* copper(II) gallate (CuGa₂O₄) (P2₁/m, #11), transition: Néel: HSE06 fit to orders MFA antiferromagnetic ordering temperature T_N by total-energy mapping with the HSE06 hybrid functional 40 K, Curie-Weiss temperature from HSE06 energy mapping 11 K, HSE06 spin-wave bandwidth from exchange constants fitted to magnetic orderings 35 meV, HSE06 magnon velocity vm by the energy-mapping method 5.7 km s⁻¹